Simulation summary

Formula & Space group & Theory & Calculated band-gap energy [eV] \\
\hline
Pt$_8$Ti & I4/mmm, tetragonal & r²SCAN & 0.00 \\
HgLa$_3$O & Pm-3m, cubic & r²SCAN & 0.00 \\